First-principles data

| Compound | Space group | Functional | Result |
|---|---|---|---|
| Ce2SeCl2F2 | R-3m | r2SCAN+rVV10 | V_zz(Se) 1.95 ×10²¹ V/m²; η_Q(Se) 0.00; V_zz(Cl) 0.39 ×10²¹ V/m²; η_Q(Cl) 0.30; magnitude of the Cl quadrupole coupling constant 0.767 MHz; max. NQR freq. (Cl) 0.389 MHz |
| Al2V2O7 | C2/c, monoclinic | r2SCAN+U | avg. spin mag. moment per V (own + induced) 1 Bohr magnetons |